Calculated properties

HfVW [P3m1] by DFT (PBEsol) → lowest ω_opt(Γ) (< 0 if imaginary) 112.6 cm^-1, ρph(300 K) in the ab plane 41.90 micro-ohm cm, phonon-limited electrical resistivity ρc at room temperature 26.30 micro-ohm cm, dimensionless electron–phonon coupling λel-ph 0.887, conduction-electron mean free path at room temperature 3.028 nm